monoclinic CoBrF (C2/m) / r2SCAN+U+rVV10 / size of the Br NMR quadrupolar coupling CQ: 40.3 MHz / frequency of the uppermost Br NQR line: 21.1 MHz / principal EFG component Vzz at the F site: -5.58 ×10²¹ V/m² / F-site field-gradient asymmetry parameter: 0.28
Mo2MnGaN (P4/mmm) / r2SCAN / Ga 4p orbital occupancy per atom: 2.3 / normalized first moment of the occupied Ga 4p projected density of states about EF: -3.46 eV / N 2p orbital occupancy per atom: 4.1 / normalized first moment of the occupied N 2p projected density of states about EF: -6.76 eV
trigonal KTlMgBr₆ (P3̄1c) / r2SCAN+rVV10 / size of the Br NMR quadrupolar coupling CQ: 181 MHz / frequency of the uppermost Br NQR line: 98.6 MHz
triclinic V₂O₃F₃ (P1) / r2SCAN+U / me* (3° from [11̄0]): 5.0 m_0 / me* (8° from [111̄]): 9.1 m_0 / me* (27° from [110]): 31 m_0
Y2Ru2Ge2C (C2/m) / r2SCAN / σ_abs/V for a small spherical nanoparticle in water at λ = 400–700 nm: 14 μm²/μm³ / σ_abs/V for a small spherical nanoparticle in water at λ = 700–1350 nm: 6.3 μm²/μm³
BaYPuO6 (P-31c) / r2SCAN / effective density of states in the valence band at 300 K: 1.1e+20 per cm³ / separation of the two highest valence bands in the VBM spin channel: 0.07 eV / absolute energy difference between the majority- and minority-spin VBMs: 0.13 eV
rhombohedral Sr₂PdCu₆Si (R3̄m) / r2SCAN / formation enthalpy: -0.18 eV/atom
hexagonal La₃Pd₂AgIn₃ (P6̄2m) / r2SCAN / La 5d partial density of states at the Fermi level per eV per La atom: 0.75 / La 4f partial density of states at the Fermi level per eV per La atom: 0.093 / Pd 4d partial density of states at the Fermi level per eV per Pd atom: 0.13 / Ag 4d partial density of states at the Fermi level per eV per Ag atom: 0.049 / In 5s partial density of states at the Fermi level per eV per In atom: 0.030 / In 5p partial density of states at the Fermi level per eV per In atom: 0.62
monoclinic Pt₂Ge₅ (C2/c) / r2SCAN / R(450 nm): 57 % / R(550 nm): 58 % / R(633 nm): 59 % / R(650 nm): 58 %
Zr2Mn2In (Cmmm) / r2SCAN / ρλ figure of merit along the worst transport axis: 29.9 ×10⁻¹⁶ Ω m² / current spin polarisation P: 37 %
orthorhombic Tl₃Se₂S (Immm) / r2SCAN+rVV10 / σ_abs/V for a small spherical nanoparticle in water at λ = 400–700 nm: 16 μm²/μm³ / σ_abs/V for a small spherical nanoparticle in water at λ = 700–1350 nm: 11 μm²/μm³
trigonal EuGeSbO₆ (P312) / r2SCAN / effective density of states in the valence band at 300 K: 2.3e+20 per cm³ / separation of the two highest valence bands in the VBM spin channel: 0.00 eV / absolute energy difference between the majority- and minority-spin VBMs: 0.34 eV
triclinic Sr₄Zr₃TiO₁₂ (P1̄) / r2SCAN shifted to the HSE06 gap / n(589 nm) at 30° from the b axis: 2.07 / refractive index n at 44° from [100] (λ = 589 nm): 2.08 / refractive index n at 46° from [100] (λ = 589 nm): 2.09
Hf5Zr2Co2Pd (P4/mbm) / r2SCAN / average interband ε₂ between 800 and 2500 nm: 40
YZrCu2 (P4/mmm) / r2SCAN / ⟨V_Bader⟩(Y): 16.8 Å3 / ⟨V_Bader⟩(Zr): 15.7 Å3 / ⟨V_Bader⟩(Cu): 21.8 Å3
Sc2MgRh3 (P-3m1) / r2SCAN / Re(ε) at 633 nm: -6.6 / imaginary part of the dielectric function at 633 nm: 13
RaCuScS3 (Cmcm) / r2SCAN / VB1–VB2 splitting: 0.11 eV
monoclinic BaCeTcN₄ (P2₁/m) / r2SCAN / distance between the nearest technetium and nitrogen atoms: 1.77 Å / distance between the nearest cerium and nitrogen atoms: 2.43 Å / distance between the nearest barium and nitrogen atoms: 2.78 Å
tetragonal ZnInAlTe₄ (I4̄) / r2SCAN+rVV10 / Zn 3d orbital occupancy per atom: 10 / VBM-referenced center of mass of the occupied Zn 3d partial DOS: -6.86 eV / In 5s orbital occupancy per atom: 1.1 / VBM-referenced center of mass of the occupied In 5s partial DOS: -5.96 eV / In 5p orbital occupancy per atom: 1.8 / Al 3p orbital occupancy per atom: 1.8
tetragonal MnPt₆Ag (P4/mmm) / r2SCAN / Mn 3d orbital occupancy per atom: 5.5 / normalized first moment of the occupied Mn 3d projected density of states about EF: -2.93 eV / Pt 5d orbital occupancy per atom: 9.0 / normalized first moment of the occupied Pt 5d projected density of states about EF: -3.27 eV / Ag 4d orbital occupancy per atom: 9.8 / normalized first moment of the occupied Ag 4d projected density of states about EF: -4.52 eV
trigonal Co₂PtTe₆ (P3̄1m) / r2SCAN+rVV10 / distance between the nearest cobalt and tellurium atoms: 2.55 Å / distance between the nearest platinum and tellurium atoms: 2.68 Å
orthorhombic Sr₂NiRhIn₄ (Amm2) / r2SCAN / unscreened free-carrier plasma energy ħω_p: 4.10 eV / minimum unscreened plasma energy over polarizations: 3.40 eV / lowest bulk plasmon energy: 11.58 eV / Q_LSP (−ε′/ε″) at 633 nm: 0.21 / αs (opaque sample): 41 % / VLT (10 nm film): 35 %
tetragonal Y₂Cu₃AgGe₄ (P4̄m2) / r2SCAN / Y 4d orbital occupancy per atom: 2.1 / normalized first moment of the occupied Y 4d projected density of states about EF: -2.71 eV / Cu 3d orbital occupancy per atom: 9.7 / normalized first moment of the occupied Cu 3d projected density of states about EF: -3.65 eV / Ag 4d orbital occupancy per atom: 9.7 / normalized first moment of the occupied Ag 4d projected density of states about EF: -5.64 eV
orthorhombic RbNdMnTe₃ (Cmcm) / r2SCAN+rVV10 / formation enthalpy: -1.31 eV/atom
tetragonal SrAu₂Si₂ (I4/mmm) / r2SCAN / interband contribution to ε2 at 3 eV: 15 / interband contribution to ε2 at 5 eV: 5.5
orthorhombic Gd₂Ti₂O₇ (Cmc2₁) / HSE06 / calculated energy gap: 4.79 eV [experimental value: Gd2Ti2O7 (cubic pyrochlore, Fd-3m): band gap 3.5 eV]
tetragonal Ti₅NbAl₂ (I4/mmm) / r2SCAN / Ti 3d orbital occupancy per atom: 2.9 / normalized first moment of the occupied Ti 3d projected density of states about EF: -1.24 eV / Nb 4d orbital occupancy per atom: 4.5 / normalized first moment of the occupied Nb 4d projected density of states about EF: -1.38 eV / Al 3p orbital occupancy per atom: 2.5 / normalized first moment of the occupied Al 3p projected density of states about EF: -2.45 eV
triclinic C₁₆H₁₆N₂O₄ (P1̄) / r2SCAN+rVV10 / second-order elastic constant C45: -2.3 GPa / second-order elastic constant C46: -1.6 GPa / second-order elastic constant C56: -0.5 GPa
triclinic C₁₇H₁₂MnNO₄ (P1̄) / r2SCAN+rVV10 / energy above hull (E_hull): 246 meV atom⁻¹ / atomization energy per atom: 5.32 eV/atom / density ρ: 1.62 g/cm3
Sr3Ca5Mn7FeO24 (Cm) / r2SCAN+U / local magnetic moment on Fe: 3.42 μ_B
rhombohedral TaZn₃Ga₃ (R3̄m) / r2SCAN / average partial charge on tantalum by Bader partitioning: 0.74 e / average partial charge on zinc by Bader partitioning: -0.07 e / average partial charge on gallium by Bader partitioning: -0.18 e
trigonal TlCdPuCl₆ (P3̄1c) / r2SCAN+rVV10 / energy above hull (E_hull): 68 meV atom⁻¹ / atomization energy per atom: 3.51 eV/atom / density ρ: 4.60 g/cm3 / formation energy per atom including spin-orbit coupling: -1.782 eV/atom